[PBEsol] Gd2ZnO4 [C2/m], neutral missing Gd atom (v_{Gd}) (site 2 of 2), periodic cell with 28 atoms: mean outward shift of the defect site's first shell of neighbours = 0.192 Å, largest shift of a host atom = 0.554 Å
[r2SCAN] Rb2LiVO4 [Cmc21], neutral O vacancy (site 3 of 3), 32-atom cell: mean outward shift of the defect site's first shell of neighbours = 0.017 Å, largest shift of a host atom = 0.257 Å
[r2SCAN] CuRh2Sn2 [Pmma], neutral Cu-on-Rh antisite defect (Cu_{Rh}) (11-fold site), periodic cell with 30 atoms: mean outward shift of the defect site's first shell of neighbours = -0.024 Å, largest shift of a host atom = 0.099 Å
[r2SCAN] BaZnGa [Pnma], neutral Ga vacancy, 24-atom cell: mean outward shift of the defect site's first shell of neighbours = 0.272 Å, largest shift of a host atom = 0.300 Å